| crystal | space group | system | theory | remark | result |
|---|---|---|---|---|---|
| gas-phase dissociation iPrNH2 → CH3CHNH2 + CH3 | - | parent molecule: isopropylamine | CCSD(T)//ωB97X-D3(BJ) | not checked against measurements | bond dissociation energy at 0 K 3.51 eV |
| tin-doped ZrO2, orthorhombic, space group Pbcn (No. 60), 37.5% cation-site doping | - | fully relaxed, single Zr20Sn12O64 SQS | DFT (PBEsol) | not checked against measurements | shortest lattice parameter of the pseudocubic cell 4.931 Å; intermediate pseudocubic lattice parameter 5.197 Å; largest pseudocubic lattice parameter 5.680 Å |
| H2O on W(110) with one threefold-hollow O per two surface W atoms in a (2×1) arrangement | - | not dissociated, surface concentration 0.88E14 cm-2 | vdW-DF2 | - | minimum O-W distance between adsorbate O and surface W 2.44 Å |
| a-In2O3 | - | In atom (bonded to 4 O; to 5 O without the defect; 2.92 Å from the defect) at interstitial H (charge -1; as H on metal; nearest metals In at 1.9 Å, In at 2.0 Å, In at 2.9 Å, In at 3.1 Å and In at 3.1 Å) | r2SCAN meta-GGA | such values missed their lab check, which had only other elements; a learned potential made the glass; usually not the lowest form at this charge; the sign means little, as η is near 1 | C_Q(¹¹⁵In) -112 MHz; ηQ 0.99 |
| a-Al2O3 with a surface OH coverage of 7.2 per nm² | - | reaction O-H* + Ru(EtCp)(dmpd) → O-Ru(dmpd)* + EtCpH (Ru(EtCp)(dmpd) = (2,4-dimethylpentadienyl)(ethylcyclopentadienyl)ruthenium), surface cell area 1.11 nm² | optB88-vdW//r2SCAN+rVV10 | not checked against measurements; one patch of a glass that a learned potential made; the slab has a lower form | energy change of reaction from isolated reactants to adsorbed products -0.13 eV; energy of the separated products relative to the separated reactants 1.23 eV; product desorption energy 1.36 eV |
| NiAl(100) slab with one P atom substituted at the Ni site 1.4 Å below its Al-terminated surface | - | - | rev-vdW-DF2 | metastable, as the impurity lies over 1 eV lower away from the site | P height above the topmost atoms of the clean surface -1.64 Å; deviation of the phosphorus atom from the regular lattice position 0.35 Å; distance from the phosphorus atom to its nearest nickel neighbor 2.42 Å; distance from the phosphorus atom to its nearest aluminum neighbor 2.45 Å; Bader charge of the phosphorus atom -1.85 e; maximum host-atom displacement 0.26 Å |
| oxidation of the Si–H bond in SiH3-H by HO2⁻ in water | - | stepwise oxidative pathway, 1 M etchant, 3 added explicit waters | ωB97M-V/SMD//B3LYP-D4 | this method missed its lab check | gas-phase electronic component of the free-energy barrier at 25 °C -9.7 kJ mol⁻¹; implicit solvation contribution to the free energy barrier at 25 °C 48.4 kJ mol⁻¹; zero-point energy contribution to the Gibbs free energy of activation at 25 °C 4.3 kJ mol⁻¹; thermal correction to ΔH‡ at 25 °C (ZPE not included) -0.7 kJ mol⁻¹; entropy correction (-TΔS) to the Gibbs activation energy at 25 °C 40.1 kJ mol⁻¹ |
| amorphous In-Zn oxide (In:Zn = 1:1) | - | Zn atom (bonded to 4 O at 1.92 to 1.98 Å), defect-free, quenched sample 2 | HSE06 on r2SCAN geometries | such values missed their lab check; a learned potential made the glass | electric quadrupole interaction constant C_Q(⁶⁷Zn) 18.8 MHz |
| 2H-MoSe2 | P63/mmc | magnesium replacing molybdenum | HSE06 hybrid DFT | - | ZPL energy for hole capture by the -2 charge state 1.02 eV; relaxation energy E_rel (hole capture, initial charge -2) 0.05 eV; PL band maximum ħω_max for radiative capture of a VBM hole in charge state -2 0.98 eV; FWHM at room temperature of the luminescence from hole capture by a centre of charge -2 0.12 eV |
| ZrCuSiAs | P4/nmm | r2SCAN-relaxed structure | r2SCAN meta-GGA | - | product of bulk resistivity and electron mean free path for current along a, with constant mean free path 24.9 ×10⁻¹⁶ Ω m²; (ρ₀λ)_c, constant mean free path 63.6 ×10⁻¹⁶ Ω m²; ρλ (constant λ, from direction-averaged σ) 31.2 ×10⁻¹⁶ Ω m² |
| hafnon (HfSiO4) | - | oxygen–silicon divacancy, charge -1, spin 1/2, about C1 symmetry, nucleus: Hf with 8 O at 1.99 to 2.41 Å, 2.13 Å from the atom with the most spin | HSE06 hybrid DFT | this charge is never the stable one; the isotropic part lacks core polarization | ¹⁷⁷Hf Fermi contact hyperfine interaction 0.20 MHz; ¹⁷⁷Hf dipolar HFC A_dip (A∥ = A_iso + 2A_dip) 1.51 MHz |
| methylated amorphous SiO2 with 2.8 Si-CH3/nm² and 1.4 OH/nm² (model of SiOCH) | - | Si3H8 adsorbed, surface cell area 1.45 nm² | rev-vdW-DF2//r2SCAN+rVV10 | not checked against measurements; one patch of a glass that a learned potential made; the slab may have a lower form | molecular ΔE_ads (negative for binding) -0.49 eV |
| Co_4 on clean monoclinic HfO2(-111) | - | unreacted with the surface | HSE06+D3(BJ)//r2SCAN+rVV10 | the same calculation in r2SCAN+rVV10 missed its lab check; the program warned about an electronic state | energy of the heaped or upright form less the flat-lying form 0.50 eV |
| Zr | P63/mmc | hafnium on a zirconium site at an I2-type (0001) stacking fault | r2SCAN meta-GGA | - | nearest-neighbour distance of Hf at the site closest to the fault plane 3.177 Å; dNN(Hf) far from the fault 3.171 Å; V_rel (far from the fault) -1.1 Å³ |
| elementary step COH* → OH* + C* on CoSi(100) with mixed Co/Si termination | - | - | optB88-vdW//rev-vdW-DF2 | the same calculation in rev-vdW-DF2 missed its lab check | transition-state energy relative to the adsorbed reactant 0.94 eV |
| AlI adsorbed on Cu(111) | - | - | rev-vdW-DF2 | - | zero-point energy change on adsorption (ΔZPE) 0.03 eV; net atoms-in-molecules (AIM) charge of the adsorbate 0.79 e; work-function difference between the surface with and without the adsorbate, one adsorbate per 0.9 nm² 0.03 eV; highest-frequency harmonic mode of the adsorbate 431 cm⁻¹ |